DFT results

Q: What does time-dependent r2SCAN give for VS3 (Pnnm)?
A: The main peak of electron energy loss by TDDFT is 22.0 eV.